Calculated properties

| compound | space group | system | method | remark | result |
|---|---|---|---|---|---|
| tetragonal SrCaPBr | P4/mmm, no. 123 | - | hybrid DFT (HSE06) | - | theoretical min. direct gap 0.554 eV |
| WMoS4 | - | sheet | PET-OMAD-S (machine-learned potential) | without LO-TO splitting | maximum zone-center phonon frequency (no LO-TO splitting) 450 1/cm |
| trigonal Al4TeSeS2 | P3m1, no. 156 | +1.5% biaxial strain in the (0001) plane, other dimensions held | PBE+D3(BJ) | - | E(ε) − E(0) 3.839 meV per atom; average in-plane stress (σxx + σyy)/2 (tensile > 0) 1.696 GPa |
| monoclinic TaPtTe4 | P2/m, no. 10 | - | rev-vdW-DF2 | - | near-Fermi-level density of states (DOS, window half-width ≈ 0.2 eV) 0.616 states/eV per atom |
| hexagonal Pd6Ge2Si | P-6, no. 174 | - | PET-MAD-S 1.6 (machine-learned potential) | - | elastic stiffness coefficient c44 65.82 GPa; Poisson's ratio (Hill) 0.392; polycrystalline longitudinal elastic wave velocity vl 4.497 km/s; polycrystalline transverse sound velocity 1.892 km/s; θD from the mean sound velocity 259.5 K |
| R-phase BFO | - | -2.25% biaxial strain in the (0001) plane | SCAN | doubtful | hole effective mass (harmonic mean over directions) 1.519 m₀ |
| In2SeS | - | sheet | PBE+D3(BJ) | doubtful | valence band maximum below the vacuum level 6.2 eV |
| tetragonal CaSrTi2O6 | P4mm, no. 99 | - | DFT-PBEsol | without LO-TO splitting | maximum zone-center phonon frequency (no LO-TO splitting) 810 1/cm |
| orthorhombic Sr4Fe2In2O9 | Fmmm, no. 69 | - | PBE+U | - | heat of formation -2.3 eV per atom |
| CsCl-type TlI | Pm-3m | - | DFT (r2SCAN) | - | hole effective mass (harmonic mean over directions) 0.584 m₀ |
| orthorhombic WMoIrCoCu4 | Amm2, no. 38 | +0.5% biaxial strain in the (001) plane | DFT (r2SCAN) | - | distance from Mo to its farthest first-shell neighbor 2.734 Å; perpendicular strain ε⊥ along the (001) normal -0.603 % |
| rhombohedral InGaO3 | R3c, no. 161 | +4.5% uniaxial strain along [0001], other dimensions held | DFT (r2SCAN) | without LO-TO splitting | maximum zone-center phonon frequency (no LO-TO splitting) 620 1/cm |
| orthorhombic MnFe4Co2 | Fmm2, no. 42 | -0.8% biaxial strain in the (001) plane | DFT-PBE | - | cell volume per atom 11 Å^3/atom |
| BiSeI | Pnma | - | DFT-PBE | - | CBM effective mass 0.28 m₀ |
| 1T-tin(IV) selenide | - | +1.5% uniaxial strain along [1-100], other dimensions held | PBE+D3(BJ) | without LO-TO splitting | maximum zone-center phonon frequency (no LO-TO splitting) 238 1/cm |
| cubic PtSe | F-43m, no. 216 | - | DFT-PBEsol | - | cell volume per atom 22 Å^3/atom |
| tetragonal WTcO6 | P4/mmm, no. 123 | - | PET-OMat-S (machine-learned potential) | - | Hill-averaged shear modulus GH 121.0 GPa; modulus of elasticity (Hill average) 304.7 GPa; elastic stiffness coefficient c11 362.0 GPa; elastic stiffness coefficient c12 229.1 GPa; elastic stiffness coefficient c13 38.43 GPa; elastic stiffness coefficient c33 561.0 GPa |
| monoclinic RuFeO2F2 | C2/c, no. 15 | - | PBE+U | - | heat of formation -1.8 eV per atom |
| AgMn4O8 | R-3m | - | MS2 | - | magnetization M 0.8 Bohr magnetons per atom |
| trigonal B2AlP2As | P3m1, no. 156 | +2.4% uniaxial strain along [0001] | PET-MAD-S 1.6 (machine-learned potential) | - | lowest optical-branch frequency at the BZ center (negative for an imaginary mode) 113.2 1/cm |
| cubic TiSi2 (titanium disilicide) | Fm-3m, no. 225 | - | PBE+SOC | - | near-Fermi-level density of states (DOS, window half-width ≈ 0.2 eV) 1.117 states/eV per atom; mean Fermi speed 3.449 10⁵ m/s; max. atomic spin moment ms 0.000 μB |
| orthorhombic lanthanum dititanate | Cmc21, no. 36 | -1.5% biaxial strain in the (010) plane | SevenNet-l3i5+D3(BJ) (machine-learned potential) | - | E(ε) − E(0) 6.251 meV per atom; average in-plane stress (σxx + σyy)/2 (tensile > 0) -5.445 GPa |
| rhombohedral RbLaF4 | R-3m, no. 166 | - | DFT (LDA) | - | lattice parameter along the a axis 4.152 Å; c-axis length 21.31 Å; ρ_calc 4.704 g/cm3; average nearest-neighbour interatomic distance 2.398 Å; shortest bond length from Rb to its first coordination sphere 2.727 Å; distance from Rb to its farthest first-shell neighbor 3.027 Å |
| MgSn3O4 | Cm | +2.4% uniaxial strain along [001] | PBE+D3(BJ) | - | mean lateral strain ε_lat -0.354 % |